Computed values

Si(001)-(2×1):H surface (termination intact outside the sites involved), band of the wag of SiH2 bonded to C and Cl (one mode per cell) at the reacting site after the step SiH2Cl2(g) → SiH2Cl* + Cl* (at the two atoms of one dimer (bare Si and bare C)), 2.4 nm² cell by rev-vdW-DF2 (remark: not checked against measurements; the product may have lower forms) -> infrared intensity (per cell, field normal to the surface) 73 km/mol
OH-terminated α-Al2O3(0001) with 15.3 bridging OH nm⁻², band of the O-H stretch of OH bonded to two Al (the lower in wavenumber of 2 such; one mode per cell) at the reacting site before the step O-H* + SiMe2(NMe2)2 → O-SiMe2(NMe2)* + HNMe2, 1.4 nm² cell by rev-vdW-DF2 (remark: not checked against measurements) -> infrared intensity (per cell, field normal to the surface) 6.2 km/mol
hydroxylated m-HfO2(-111) with 2.3 terminal and 2.3 bridging OH groups per nm², band of the skeletal bend at C bonded to C and three F (mixed with the skeletal bend at C bonded to C and two O; the highest in wavenumber of 4 such; one mode per cell) at the reacting site after the step OH* + CF3COOH → O2CCF3* + H2O, 1.3 nm² cell by r2SCAN+rVV10 (remark: not checked against measurements; the product may have lower forms) -> infrared intensity (per cell, field normal to the surface) 33 km/mol
α-cristobalite SiO2(101) with 4.9 single silanols per nm², band of the antisymmetric C-H stretch of CH3 bonded to Si (4 modes per cell) at the reacting site after the step O-H* + SiMe3Cl → O-SiMe2Cl* + CH4, 1.6 nm² cell by PBEsol (remark: not checked against measurements; the product may have lower forms) -> infrared intensity (per cell, field normal to the surface) 1.7 km/mol
otherwise clean GaN(10-10), band of the bend of GaH bonded to three N (mixed with the skeletal bend at NH bonded to three Ga; one mode per cell) at the reacting site before the step H* + H* → H2(g) (at two bonded surface atoms (Ga-H and N-H)), 1.3 nm² cell by PBEsol (remark: not checked against measurements; rough, from few k-points) -> infrared intensity (per cell, summed over both in-plane directions) 8.6 km/mol
(10-10) surface of AlN with one NH2 group bonded to each outermost aluminum and one hydrogen atom to each outermost nitrogen, band of the C-H stretch of CH3 bonded to N (the 3rd highest in wavenumber of 3 such; one mode per cell) at the reacting site after the step N-H* + Hf(NMe2)4 → N-Hf(NMe2)3* + HNMe2, 0.9 nm² cell by PBEsol (remark: not checked against measurements; the product may have lower forms; rough, from few k-points) -> infrared intensity (per cell, summed over both in-plane directions) 140 km/mol
Ge(100)-(2×1) with 0.5 ML OH and 0.5 ML H (one of each on every dimer, OH all on one side of the row), band of the O-H stretch of OH bonded to Ge (4 modes per cell) at the reacting site before the step O-H* + HfCl4 → O-HfCl3* + HCl, 1.3 nm² cell by r2SCAN+rVV10 (remark: not checked against measurements; this method's intensities are noisy on Si and Ge, and weak ones by twofold or more) -> infrared intensity (per cell, field normal to the surface) 86 km/mol
sphalerite-type ZnS(110) with a 2:1 mix of molecular and dissociated (SH + H) H2S, totaling one molecule per surface Zn, band of the rock of SH2 bonded to Zn (mixed with the bend of SH bonded to Zn; the lower in wavenumber of 2 such; 3 modes per cell), 1.2 nm² cell by PBEsol (remark: not checked against measurements; rough, from few k-points) -> infrared intensity (per cell, summed over both in-plane directions) 43 km/mol